| Compound | Symmetry | Method | Bulk modulus K [GPa] |
|---|---|---|---|
| NiMnP2O7 | C2, no. 5 | r2SCAN+U | 137 |
| NdNiSn | Pnma, no. 62 | DFT-r2SCAN | 85 |
| Ru3CuAl4 | Pmmm, no. 47 | DFT-r2SCAN | 197 |
| ScPdIn2 | Cmcm, no. 63 | DFT-r2SCAN | 97 |
| Ti4GaC2Sb | P-6m2, no. 187 | DFT-r2SCAN | 147 |
| Y4AlSi4 | C2/m, no. 12 | DFT-r2SCAN | 92 |
| Rb2Zn5Sb4 | Cmcm | r2SCAN+rVV10 | 40 |
| Ba2V(BO3)2 | C2/m | r2SCAN+U | 95 |
| Y2FeC | Immm | r2SCAN+rVV10 | 69 |
| FeCoB2 | Pmn21, no. 31 | DFT-r2SCAN | 263 |
| K5Te3 | I4/m, no. 87 | r2SCAN+rVV10 | 18 |
| Hf3NbZn12 | P4/mmm, no. 123 | DFT-r2SCAN | 118 |
| LaAuAl4 | Cmcm, no. 63 | DFT-r2SCAN | 86 |
| YCu9In2 | R-3m, no. 166 | DFT-r2SCAN | 122 |
| CrMnNi6 | P4/mmm, no. 123 | DFT-r2SCAN | 195 |
| FeSn4 | P4/mmm, no. 123 | DFT-r2SCAN | 60 |